Computed values

When P_O in monoclinic HfO2 (3-fold O site, q = -1, relaxed with P off-center) is calculated with r2SCAN, the P displacement from the ideal lattice site is 0.84 Å.